We ran optB88-vdW on Al substituting for Si (site 4 of 4) in Nb4IrPd3Si4 in Pm (1 in 8) and found that its average DOS within approximately ±0.4 eV of the Fermi level is 0.524 states/eV per atom. We ran r2SCAN+SOC on Ag2In3Bi in Fmm2 and found that its average DOS within approximately ±0.2 eV of the Fermi level is 0.415 states/eV per atom. We ran BEEF-vdW on 1T-NbSe$_{2}$ in P$\bar{3}$m1 and found that its average DOS within approximately ±0.4 eV of the Fermi level is 0.555 states/eV per atom. We ran r2SCAN meta-GGA on the neutral v$_\text{P}$ defect (site 3 of 6) in ordered In$_{0.5}$Al$_{0.5}$P in Pmm2 (relative to the pure elements, supercell of 24 atoms) and found that its defect formation enthalpy ΔH$_{f}$ is 3.57 eV. When the (010) surface of BaWN3 in C2/m (5.8 Å film) is calculated with HSE06 hybrid DFT, the conduction band minimum below the vacuum level is 1.65 eV. We ran r2SCAN meta-GGA on a (001) film of ScGe (about 10 Å thick, with Y for the outermost Sc) and found that its work function Φ is 2.69 eV. When the neutral In$_\text{Sb}$ defect (site 3 of 7) in InGa$_{6}$Sb$_{7}$ in R3m (relative to the pure elements, supercell of 42 atoms) is calculated with PET-OMAD-S+D3(BJ) (machine-learned potential), the defect formation enthalpy ΔH$_{f}$ is 1.44 eV. We ran r2SCAN meta-GGA on a (101) film of Ti$_{2}$Pd (roughly 12 Å in thickness, outermost Ti sites occupied by Hf) and found that its work function Φ is 3.27 eV. We ran r2SCAN meta-GGA on the neutral v$_\text{Bi}$ defect (7-fold site) in MnBi$_{2}$Te$_{4}$ in P$\bar{1}$ (28-atom supercell) (remark: not the ground state) and found that its average outward displacement of the defect's nearest neighbors is 0.016 Å and its max. displacement of host atoms is 0.370 Å. When the neutral Na$_\text{Sr}$ defect in NaSr$_{2}$Ta$_{3}$O$_{9}$ in P$\bar{3}$m1 (relative to the pure elements, supercell of 30 atoms) is calculated with r2SCAN meta-GGA, the defect formation enthalpy ΔH$_{f}$ is 1.21 eV. We ran BEEF-vdW on YbPdPb in P$\bar{6}$2m (remark: doubtful: it includes the strain energy of another functional's geometry) and found that its ΔH$_{f}$ is -0.68 eV/atom. We ran r2SCAN+D3(BJ) on BeCd$_{4}$SSe$_{4}$ in R3m and found that its conduction-band effective mass is 0.13 m_e. We ran PET-OMat-S+D3(BJ) (machine-learned potential) on the neutral v$_\text{Te}$ defect (site 1 of 3) in Sb$_{2}$STe$_{2}$ in P$\bar{1}$ (relative to the pure elements, supercell of 30 atoms) and found that its defect formation enthalpy ΔH$_{f}$ is 1.30 eV. We ran r2SCAN meta-GGA on the (100) surface of RhAg2Zn5 in I4/mmm (3.9 Å film) and found that its work function Φ is 4.05 eV. We ran r2SCAN+SOC on BaRhAl$_{6}$ in P4/mmm and found that its average DOS within approximately ±0.4 eV of the Fermi level is 0.363 states/eV per atom. We ran r2SCAN meta-GGA on the neutral v$_\text{Te}$ defect (site 3 of 9) in a sheet of Sc$_{2}$Bi$_{2}$Sb$_{2}$Te$_{9}$ (relative to the pure elements, supercell of 30 atoms) and found that its defect formation enthalpy ΔH$_{f}$ is 2.04 eV. We ran HSE06 hybrid DFT on the (110) surface plane of Ti$_{4}$CuZn in P4/mmm (10.3-Å-thick slab) and found that its calculated electronic band gap is 0.00 eV. When Sc$_{4}$Ru$_{2}$PdGa in R$\bar{3}$m is calculated with r2SCAN meta-GGA, the unit-cell parameter a is 4.584 Å, the cell length c is 22.61 Å, the crystal density is 6.758 g/cc, the mean nearest-neighbour distance is 2.796 Å and the minimum interatomic distance is 2.788 Å. We ran HSE06 hybrid DFT on filled skutterudite BaRu$_{4}$Sb$_{12}$ and found that its average DOS within approximately ±0.4 eV of the Fermi level is 0.485 states/eV per atom. When Ca$_{4}$PoTe$_{3}$ in Pm$\bar{3}$m is calculated with DFT (PBEsol), the orientationally averaged effective hole mass (harmonic average) is 0.276 m_e, the modulus of rigidity (Hill average) is 24.43 GPa, the VRH Young's modulus is 60.73 GPa, the highest phonon frequency at q = 0 for the cell used in the calculation is 174.8 1/cm, the formation energy referenced to the Fm$\bar{3}$m phases of CaPo and CaTe is 4.041 meV per atom and the Voigt-Reuss-Hill Poisson ratio ν$_{VRH}$ is 0.243. We ran PET-OMat-S+D3(BJ) (machine-learned potential) on the (100) surface plane of BaCuAs in I4$_{1}$md (8.8-Å-thick slab) and found that its surface formation energy is 1.01 J m-2. We ran r2SCAN meta-GGA on Hf$_{4}$CoAg in P4/mmm (remark: doubtful) and found that its ΔH$_{f}$ is -0.17 eV/atom. When the (100) surface plane of LaCoIrGe$_{2}$ in I$\bar{4}$m2 (6.1-Å-thick slab) is calculated with GAM, the average DOS within approximately ±0.2 eV of the Fermi level is 0.699 states/eV per atom. When Sr$_{5}$Nb$_{4}$O$_{15}$ in P$\bar{3}$m1 is calculated with HSE06 hybrid DFT, the ΔH$_{f}$ is -3.08 eV/atom.